trigonal Co7 Mg1 O8 (No. 156) by rigid-ion Morse (force field) (remark: not the ground state) -> Voigt–Reuss–Hill shear modulus 33.20 GPa, Young's modulus (Voigt–Reuss–Hill average) 91.01 GPa, elastic constant C<sub>11</sub> 170.2 GPa, elastic constant C<sub>12</sub> 108.2 GPa, elastic constant C<sub>13</sub> 95.49 GPa, elastic constant C<sub>33</sub> 131.9 GPa
trigonal K2 O9 W3 (No. 164) by PET-OMAD-S (machine-learned potential) -> V/N 12.5 A^3/atom